DFT results

rev-vdW-DF2 predicts that CH4 adsorbed on Ru(0001) precovered with 1 ML H in fcc hollows (undissociated, 0.99 molecules/nm²) (remark: not checked against measurements) has an adsorption energy E_ads (negative = exothermic) of -0.12 eV.
transition-state theory on rev-vdW-DF2//r2SCAN+rVV10 gives MoCl5 adsorbed on a full inhibitor layer of pivalic acid (bound by tBuCOOH → C5H9O* + O* + ½ H2; 2.6 per nm²) on bare Mo(110) surface (supercell area of 1.54 nm²) (remark: not checked against measurements; it binds more strongly between the inhibitors; the adsorbed precursor is ionized, so this holds only at about one per cell; with estimated vibrations) an activation energy for molecular desorption from the Arrhenius equation at 400 °C of 0.67 eV, a base-10 logarithm of the rate constant for desorption of the intact molecule in s⁻¹ at 250 °C of 10.4, a base-10 logarithm of the rate constant for desorption of the intact molecule in s⁻¹ at 400 °C of 11.8 and a base-10 logarithm of the rate constant for desorption of the intact molecule in s⁻¹ at 550 °C of 12.7.